First-principles data

formula; space group; method; formation enthalpy [eV atom⁻¹]
olivine-type Mg2SiS4; Pnma; r²SCAN; -1.33
Bi4Sr3; Cmcm; r²SCAN; -0.86
Fe9Ti2Er; R-3m; r²SCAN; -0.13
Tl3CO3F; P63/m; r2SCAN+rVV10; -1.41